DFT results

DFT (PBEsol) predicts that Ir3Co4Pt in P4mm has a density of electronic states g(E) within roughly 0.4 eV on either side of the Fermi level of 1.302 states/eV per atom, a near-E$_{F}$ spin polarization of -15.61 % and a max. atomic spin moment m$_{s}$ of 1.726 μ_B. DFT (PBEsol) predicts that a phosphorus-on-oxygen substitution (P$_\text{O}$) in 3R-copper indium oxide (1 in 14) has a net spin magnetization integrated over the cell of 1 μ_B and a max. atomic spin moment m$_{s}$ of 0.103 μ_B. B1WC gives a neutral oxygen interstitial defect (O$_\text{i}$) in Na$_{3}$Ba$_{3}$SbBi$_{2}$ in P31m (27-atom cell) a calculated largest gap near E$_{F}$ of 1.237 eV and a calculated energy gap between occupied and unoccupied states of 1.237 eV. HSE06 hybrid DFT predicts that a zinc-on-silver substitution (Zn$_\text{Ag}$) (next to 5 Ag and 7 Pt) in Pt$_{7}$Ag$_{5}$ in P2/m (1 in 10) has a substitution energy of -1.26 eV. r2SCAN meta-GGA gives an arsenic-on-sulfur substitution (As$_\text{S}$) (2-fold site) in NaH$_{2}$S$_{2}$O$_{4}$ in C2 (1 in 8) a substitution energy of 1.02 eV. DFT (PBEsol) predicts that a neutral indium vacancy (V$_\text{In}$) (site 3 of 3) in Au$_{4}$In$_{7}$Bi in P$\bar{4}$3m (24-atom cell, from the pure elements) has a formation enthalpy of 1.16 eV. HSE06 hybrid DFT predicts that a neutral molybdenum-on-tungsten antisite (Mo$_\text{W}$) (next to 4 Mo and 4 W) in ordered W$_{0.75}$Mo$_{0.25}$ in Fm$\bar{3}$m (32-atom cell, Mo-rich) (remark: doubtful: it includes the strain energy of another functional's geometry) has a formation enthalpy of 0.04 eV. HSE06 hybrid DFT gives a (010)-oriented RaAg$_{2}$SnS$_{4}$ surface in I222 (14.5 Å film) a calculated band gap of 2.12 eV.